When the etch step (*Si)2(*SiCl)Si• + CH2F2(g) → (*Si)2(*SiCl)SiF + CH2F(g) (the dangling bond taking F from CH2F2) on (2×1)-reconstructed Si(100) surface with each dimer atom capped by a single Cl (cell area 1.18 nm²) is calculated with HSE06-D3(BJ)//r2SCAN+rVV10 (remark: not checked against measurements), the energy change on adsorption of the intact reactant (negative if bound) is -0.19 eV, the reaction energy from separated reactants to separated products is -0.41 eV, the energy change on forming the adsorbed products from the separated reactants is -0.54 eV and the energy required to desorb the volatile reaction product is 0.13 eV.